CdHfP₂O₈ [C2/m] | r2SCAN | mean Bader basin volume V_Bader of Cd 15.4 Å^3 | mean Bader basin volume V_Bader of Hf 9.9 Å^3 | mean Bader basin volume V_Bader of P 2.8 Å^3 | mean Bader basin volume V_Bader of O 15.5 Å^3